Calculated properties

Task: estimate the HSE06 + spin-orbit coupling result for electrons in HgZnO2 [R-3m].
Answer: thermopower at 900 K for a doping level of 1e+18 cm⁻³ -649 μV/K, thermopower at 900 K for a doping level of 1e+19 cm⁻³ -453 μV/K, thermopower at 900 K for a doping level of 1e+20 cm⁻³ -274 μV/K and thermopower at 900 K for a doping level of 1e+21 cm⁻³ -120 μV/K

Q: What does r2SCAN give for rhombohedral perovskite PrAlO3 (at 600 K)?
A: The κL ∥ a (within one 100 nm grain) is 3.8 W m⁻¹ K⁻¹, the intragranular κ_lat along the b axis (grain size 100 nm) is 3.8 W m⁻¹ K⁻¹ and the grain-interior phonon thermal conductivity parallel to c at 100 nm grain size is 5.0 W m⁻¹ K⁻¹.

Q: What does r2SCAN give for half-Heusler ThNiSn?
A: The average LO phonon energy is 20 meV.

Task: estimate the r2SCAN + spin-orbit coupling result for electrons in La3YO6 [R-3].
Answer: thermopower at 900 K for a doping level of 1e+18 cm⁻³ -575 μV/K, thermopower at 900 K for a doping level of 1e+19 cm⁻³ -378 μV/K, thermopower at 900 K for a doping level of 1e+20 cm⁻³ -190 μV/K and thermopower at 900 K for a doping level of 1e+21 cm⁻³ -52 μV/K